Computed values

| Formula | Space group | Case | Method | Remark | Average DOS within approximately ±0.2 eV of the Fermi level [states/eV per atom] |
|---|---|---|---|---|---|
| Ir2ZnAl | Fm-3m | (110) surface, 12.7 Å film | r2SCAN-L | doubtful | 0.489 |